Crystal, Symmetry, Case, Theory, Remark, E_form [eV]
Hf2TiInC, "P4/mmm, No. 123", "neutral titanium-on-indium antisite defect, pure-element reservoirs, 30-atom supercell", MACE-MPA-0 (machine-learned potential), -, 0.71
Mo2S3Te, "P2/m, No. 10", "neutral hydrogen in an interstitial position, pure-element reservoirs, 24-atom supercell", HSE06+D3(BJ), doubtful: it includes the strain energy of another functional's geometry, 1.43
Mn2FeInN, "P4/mmm, No. 123", "neutral iron vacancy defect, pure-element reservoirs, 30-atom supercell", DFT (PBEsol), doubtful: it relaxed to a cell whose proportions differ from the given one's by over 8%, 0.02
La4Pt3Au, "Pmm2, No. 25", "neutral interstitial gold, pure-element reservoirs, 32-atom supercell", r²SCAN+SOC, doubtful: it includes the strain energy of another functional's geometry, 0.88
Sn2GeSi, "I-42d, No. 122", "neutral germanium vacancy defect, pure-element reservoirs, 32-atom supercell", HSE06 hybrid DFT, doubtful: it includes the strain energy of another functional's geometry, 2.32
SrIrRh2Ga4, "R-3m, No. 166", "neutral iridium-on-gallium antisite defect (13-fold site), pure-element reservoirs, 32-atom supercell", DFT (PBEsol), -, 2.13
GaAl5P3As3, "Pm, No. 6", "neutral interstitial phosphorus, pure-element reservoirs, 24-atom supercell", DFT-LDA, doubtful: it includes the strain energy of another functional's geometry, 2.99
La6CoTe2, "P31m, No. 157", "neutral cobalt-on-tellurium antisite defect, pure-element reservoirs, 27-atom supercell", PET-OMat-S (machine-learned potential), -, 3.80
La3CrAlS7, "P63, No. 173", "neutral sulfur vacancy defect (site 3 of 3), pure-element reservoirs, 24-atom supercell", SCAN+rVV10, doubtful: it includes the strain energy of another functional's geometry, 4.00
Ba2AuO2I, "R-3m, No. 166", "neutral gold vacancy defect, pure-element reservoirs, 24-atom supercell", DFT (PBEsol), -, 1.85
SbBrCl3, "P1, No. 1", "neutral bromine vacancy defect (site 1 of 2), pure-element reservoirs, 30-atom supercell", HSE06+D3(BJ), doubtful: it includes the strain energy of another functional's geometry, 1.20
Sc5CSe4, "I4/m, No. 87", "neutral interstitial scandium, pure-element reservoirs, 30-atom supercell", r²SCAN+rVV10, -, 3.80
CsPO3, Pnma, "neutral O vacancy (2-fold site), 40-atom cell, from the pure elements", HSE06 hybrid DFT, doubtful: it includes the strain energy of another functional's geometry, 4.11
ZrRh5Si, "P4/mmm, No. 123", "neutral argon in an interstitial position, pure-element reservoirs, 28-atom supercell", HSE06 hybrid DFT, doubtful: it includes the strain energy of another functional's geometry, 7.02
MgHg4STe4, "Imm2, No. 44", "neutral sulfur vacancy defect, pure-element reservoirs, 50-atom supercell", DFT (PBEsol), -, 1.82
Ta2CN, "P-6m2, No. 187", "neutral carbon-on-nitrogen antisite defect, pure-element reservoirs, 32-atom supercell", DFT (PBEsol), -, 2.13
Ba2ZrTiO6, Fm-3m, "neutral Ti interstitial, 30-atom cell, from the pure elements", SOGGA, doubtful: it includes the strain energy of another functional's geometry, 4.15
SnSiGe2, P3m1, "neutral Ge-on-Si antisite (next to 1 Ge and 3 Si), 32-atom cell, from the pure elements", r2SCAN meta-GGA, -, -0.12
Au3Ag7Al, P3, "neutral Ag vacancy (next to 9 Ag and 3 Au), 33-atom cell, from the pure elements", SevenNet-0 (machine-learned potential), -, 0.72
YZr2Zn, "P4mm, No. 99", "neutral yttrium vacancy defect, pure-element reservoirs, 32-atom supercell", DFT (PBEsol), -, 1.63
Ca8AuBi5, I-4, "neutral Bi interstitial, 28-atom cell, from the pure elements", HSE06 hybrid DFT, doubtful: it includes the strain energy of another functional's geometry, 0.13
YAgSnTe3, P21/m, "neutral Y-on-Ag antisite, 24-atom cell, from the pure elements", HSE06 hybrid DFT, doubtful: it includes the strain energy of another functional's geometry, -1.05
InAlPAs, I212121, "neutral Al vacancy, 32-atom cell, from the pure elements", vdW-DF2, doubtful: it includes the strain energy of another functional's geometry, 3.78
YAg9Bi2, "P-1, No. 2", "neutral bismuth vacancy defect, pure-element reservoirs, 36-atom supercell", DFT (PBEsol), -, 1.14